## Pt₃P₂S₈ (space group P3̄m1)
HSE results
theoretical band gap: 3.19 eV